Simulation summary

According to r²SCAN-D4//ωB97X-D3(BJ), gaseous HfBr(NMe2) (name: bromo(dimethylamido)hafnium) (remark: not checked against measurements) has an anion vertical detachment energy of 0.87 eV.